When C₁₀H₁₁NTe in P1̄ (pressurized to 2 GPa) is calculated with optPBE-vdW (remark: doubtful), the hole effective mass mh* harmonically averaged over directions is 1.830 m_0.
We ran rev-vdW-DF2 on cinnabar-type HgO (+2% [112̄0] uniaxial strain, lateral dimensions fixed) (remark: doubtful) and found that its hole effective mass mh* harmonically averaged over directions is 1.688 m_0.
We ran EV93 on CaAg₂SnTe₄ (calcium silver tin telluride) in I4̄2m and found that its hole effective mass mh* harmonically averaged over directions is 0.378 m_0.
We ran revTPSS on Sr₃Y₂MoO₉ (strontium yttrium molybdenum oxide) in P3̄m1 and found that its hole effective mass mh* harmonically averaged over directions is 1.288 m_0.